DFT results

Boltzmann equation in r2SCAN+U, with Pt's mass set to 58.7 run on CdNiPtO₄ (No. 91), temperature: 300, grain: 50, mass of: Pt, mass: 58.7 (remark: without scattering by spins) finished: κ_lat,b(300 K) from r²SCAN+U BTE calculations with the mass of one atomic species changed = 11.81 W/(m·K), lattice thermal conductivity along the c axis at room temperature (BTE, r2SCAN+U, one element's mass altered) = 13.56 W/(m·K), average lattice thermal conductivity for a grain size of 50 nm at room temperature (BTE, r2SCAN+U, atomic mass of one element changed) = 4.22 W/(m·K)
Boltzmann equation in r2SCAN+U, with K's mass set to 23 run on KMoO2 (R-3m), temperature: 300, mass of: K, mass: 23.0 (remark: without scattering by spins) finished: κ_lat,b(300 K) from r²SCAN+U BTE calculations with the mass of one atomic species changed = 20.14 W/(m·K), lattice thermal conductivity along the c axis at room temperature (BTE, r2SCAN+U, one element's mass altered) = 6.84 W/(m·K)